DFT results

ordered AlAs0.2Sb0.8 (space group R3m) by DFT-HSE06 => calculated minimum direct energy gap 1.099 eV
NaFe2BiO6 (space group R3) by DFT-PBEsol => net spin moment 0.64 Bohr magnetons per atom
ordered Ga0.2Al0.8P (space group I-4), (001) biaxial strain, ε = +0.8% by DFT-r2SCAN => lowest optical phonon frequency at Γ (imaginary shown as negative) 148.1 cm⁻¹, κl,avg (300 K) 43.11 W/mK, κL (⊥ c, 300 K) 43.59 W/mK, lattice contribution to the c-axis thermal conductivity at 300 K 42.15 W/mK, orientation-averaged phonon thermal conductivity at 300 K for isotopically pure material 44.09 W/mK
V3TaN (space group Pm-3m) by r2SCAN+SOC => volume per atom 12.6 Å^3/atom